Compound; Symmetry; Case; Theory; Remark; Result
Ru₂CoNi₃Al₆ intermetallic; #65; -; DFT (PBE); without LO-TO splitting; highest optical phonon frequency at Γ 390 cm-1
TiNbGe₄ (titanium niobium germanide); #38; (010) surface, 3.7 Å slab; DFT (PBE); -; "mean nearest-neighbor separation 2.620 angstrom; slab thickness between the outermost nuclei 3.576 angstrom; shortest interatomic contact 2.548 angstrom"
ScAl₅N₆ (scandium aluminum nitride); #12; (010) surface, 13.2 Å slab; rev-vdW-DF2; doubtful: it includes the strain energy of another functional's geometry; surface energy σ 3.63 J m-2
TaW₃Ag intermetallic; #8; (010) surface, 9.1 Å slab; r2SCAN meta-GGA; doubtful: it includes the strain energy of another functional's geometry; surface energy σ 2.63 J m-2
Hf₄S₃Te₄Se; -; sheet; DFT (PBE); -; work function φ 4.88 eV
chalcopyrite CuInSe2; I-42d; Si substituting for In, 25% Si; r2SCAN meta-GGA; -; computed energy of the lowest unoccupied state relative to the highest occupied state 0.000 eV
beta-HgS(110) slab; #216; 4.2 Å slab; DFT (PBEsol); -; electron affinity 4.32 eV
KNaTe (potassium sodium telluride); #216; -; GW (G0W0 from PBE); -; computed electronic band gap 3.30 eV